DFT results

formula	system	method	remark	Zr 3d BE shift vs. ZrF4(g) (solid from EF, gas from E_vac) [eV]
amorphous ZrO2 capacitor with TiN(001) electrodes	Zr atom (bonded to 7 O at 2.00 to 2.48 Å; 3.0 Å into the amorphous ZrO2 from the electrode's outer plane) in a stack	PBEsol ΔSCF on r2SCAN geometries	atoms' shifts narrowly missed their lab check; one small model of the interface; the stack has a lower, rebuilt form; a final state screened by an electron from the metal, up to 1 eV under the poorly screened one; the oxide's binding energies are probably too high	-8.69